{"compound": "CH2CO* → CHCO* + H* on Pt(111)", "method": "rev-vdW-DF2", "length of the breaking C-H bond in the transition state [angstrom]": 1.49, "abs(ν_imag) at the TS, rigid slab [cm^-1]": 774, "net Bader charge of the adsorbate at the transition state [e]": -0.06, "zero-point vibrational energy correction to the forward reaction barrier [eV]": -0.14}
{"compound": "cyclo[CH2CH2CH2CH2CH2CH]* + * → cyclo[CH2CH2CH2CH2CHCH]* + H* over Ni(111)", "method": "rev-vdW-DF2", "length of the breaking C-H bond in the transition state [angstrom]": 1.36, "abs(ν_imag) at the TS, rigid slab [cm^-1]": 482, "net Bader charge of the adsorbate at the transition state [e]": -0.16, "zero-point vibrational energy correction to the forward reaction barrier [eV]": -0.14}
{"compound": "surface reaction Mo(CH2CHCH2)4* + O* ⟶ Mo(CH2CHCH2)3(CH2CHCH)* + OH* on the Mo(110) slab", "method": "rev-vdW-DF2", "length of the breaking C-H bond in the transition state [angstrom]": 1.53, "H-O bond length in the transition state (forming bond) [angstrom]": 1.24, "abs(ν_imag) at the TS, rigid slab [cm^-1]": 1414, "net Bader charge of the adsorbate at the transition state [e]": -2.61, "zero-point vibrational energy correction to the forward reaction barrier [eV]": -0.01}
{"compound": "the reaction cyclo[CCHCHCHCH]* → cyclo[CCCHCHCH]* + H* on Rh(211)", "method": "rev-vdW-DF2", "length of the breaking C-H bond in the transition state [angstrom]": 1.57, "abs(ν_imag) at the TS, rigid slab [cm^-1]": 782, "net Bader charge of the adsorbate at the transition state [e]": -0.47, "zero-point vibrational energy correction to the forward reaction barrier [eV]": -0.16}
{"compound": "cyclo[CH(O)CH2CH2CHCHCH]* + * → cyclo[CCHCH(O)CH2CH2CH]* + H* over Ru(0001)", "method": "rev-vdW-DF2", "length of the breaking C-H bond in the transition state [angstrom]": 1.65, "abs(ν_imag) at the TS, rigid slab [cm^-1]": 819, "net Bader charge of the adsorbate at the transition state [e]": -0.91, "zero-point vibrational energy correction to the forward reaction barrier [eV]": -0.16}
{"compound": "C2H5* → C2H4* + H* on Co/Si-terminated CoSi(100)", "method": "rev-vdW-DF2", "length of the breaking C-H bond in the transition state [angstrom]": 1.53, "abs(ν_imag) at the TS, rigid slab [cm^-1]": 820, "net Bader charge of the adsorbate at the transition state [e]": -0.17, "zero-point vibrational energy correction to the forward reaction barrier [eV]": -0.11}
{"compound": "reaction cyclo[CH2CH2CH2CHCHCH]* → chd* + H* on Al-terminated Al3Ti(110)", "system": "chd: 1,3-cyclohexadiene", "method": "rev-vdW-DF2", "length of the breaking C-H bond in the transition state [angstrom]": 1.74, "abs(ν_imag) at the TS, rigid slab [cm^-1]": 889, "net Bader charge of the adsorbate at the transition state [e]": -1.24, "zero-point vibrational energy correction to the forward reaction barrier [eV]": -0.21}
{"compound": "CH3CH(CH3)NC(CH2)NC(CH3)CH3* → CH3CH(CH2)NC(CH2)NC(CH3)CH3* + H* on Ni/Si-terminated NiSi(111)", "method": "rev-vdW-DF2", "length of the breaking C-H bond in the transition state [angstrom]": 1.70, "abs(ν_imag) at the TS, rigid slab [cm^-1]": 974, "net Bader charge of the adsorbate at the transition state [e]": -2.19, "zero-point vibrational energy correction to the forward reaction barrier [eV]": -0.17}
{"compound": "elementary step cyclo[CH(O)CHCH2CHCHCH]* + O* -> cyclo[CH(O)CHCHCHCHCH]* + OH* on the Ir(111) surface", "method": "rev-vdW-DF2", "length of the breaking C-H bond in the transition state [angstrom]": 1.46, "H-O bond length in the transition state (forming bond) [angstrom]": 1.15, "abs(ν_imag) at the TS, rigid slab [cm^-1]": 1233, "net Bader charge of the adsorbate at the transition state [e]": -1.07, "zero-point vibrational energy correction to the forward reaction barrier [eV]": -0.18}
{"compound": "the reaction CH3CH* → CH3C* + H* on Si-terminated Mo5Si3(110)", "method": "rev-vdW-DF2", "length of the breaking C-H bond in the transition state [angstrom]": 1.58, "abs(ν_imag) at the TS, rigid slab [cm^-1]": 857, "net Bader charge of the adsorbate at the transition state [e]": -1.52, "zero-point vibrational energy correction to the forward reaction barrier [eV]": -0.14}
{"compound": "scission of chemisorbed HCHO into adsorbed HCO and adsorbed H on CsCl-type RuSi(110) with Ru/Si termination", "method": "rev-vdW-DF2", "length of the breaking C-H bond in the transition state [angstrom]": 1.63, "abs(ν_imag) at the TS, rigid slab [cm^-1]": 615, "net Bader charge of the adsorbate at the transition state [e]": -1.01, "zero-point vibrational energy correction to the forward reaction barrier [eV]": -0.14}
{"compound": "elementary step cyclo[CH2CHCHCHCHCHCHCH]* + O* -> cyclo[CCHCH2CHCHCHCHCH]* + OH* on the Cu(111) surface", "method": "rev-vdW-DF2", "length of the breaking C-H bond in the transition state [angstrom]": 1.48, "H-O bond length in the transition state (forming bond) [angstrom]": 1.23, "abs(ν_imag) at the TS, rigid slab [cm^-1]": 1475, "net Bader charge of the adsorbate at the transition state [e]": -1.30, "zero-point vibrational energy correction to the forward reaction barrier [eV]": -0.18}